Computed values

Calculations on [Ru(NH3)5(H2O)]2+ in water (singlet octahedral complex) with B3LYP-D4/C-PCM with no outer waters yield a shortest bond length from Ru to ammonia of 2.114 Å, a longest bond length from Ru to ammonia of 2.150 Å and a Ru–O(H2O) bond length of 2.209 Å.
With B3LYP-D4/C-PCM with no outer waters, we obtain for [Ru(NH3)2(OH)(H2O)3]2+ in water (S = 1/2 state in an octahedral environment) a shortest bond length from Ru to ammonia of 2.072 Å, a longest bond length from Ru to ammonia of 2.080 Å, a d(Ru–OH) of 1.923 Å, a shortest ruthenium–water bond length of 2.123 Å and a maximum Ru–O(water) bond length of 2.157 Å.